crystal & space group & method & wire-grid extinction ratio at 248 nm [dB] & wire-grid transmittance at 248 nm [%] \\
\hline
Pb₆ZrO₈ & P2₁/c & Meep, on r2SCAN with the gap of HSE06 & 43.6 & 42 \\